Computed values

diamond cubic Si [Fd-3m], Mg on Si's site, charge -1, spin 1/2, about C3v symmetry, nucleus: Si with 4 Si at 2.34 to 2.36 Å, 6.17 Å from the atom with the most spin, mean of 3 alike by hybrid DFT (HSE06) => ∫(ρ↑ − ρ↓) dV over the atom's Voronoi cell 0.017 electrons, s contribution to the site's PAW-sphere spin magnetisation 0.001 electrons, p-projected spin magnetization within the atom's PAW sphere 0.007 electrons, d-orbital spin population in the atom's PAW sphere 0.001 electrons
4H-silicon carbide, F–N defect pair (F$_\text{C}$–N$_\text{i}$), 4H polytype, charge +1, spin 1/2, on the hexagonal site of C, about Cs symmetry, nucleus: Si with 4 C at 1.88 to 1.90 Å, 3.02 Å from the atom with the most spin, mean of 2 alike by hybrid DFT (HSE06) (remark: a lower, rearranged state exists) => ∫(ρ↑ − ρ↓) dV over the atom's Voronoi cell 0.000 electrons
monoclinic HfO2 [P21/c], F on O's site next to interstitial H, charge -1, spin 1/2, on the O site with 3 Hf at a mean 2.08 Å, about C1 symmetry, nucleus: F with 1 H at 2.14 Å and 3 Hf at 2.18 to 2.27 Å, part of the defect, 2.19 Å from the atom with the most spin by PBEsol on HSE06 geometries (remark: this charge is never the stable one) => ∫(ρ↑ − ρ↓) dV over the atom's Voronoi cell 0.007 electrons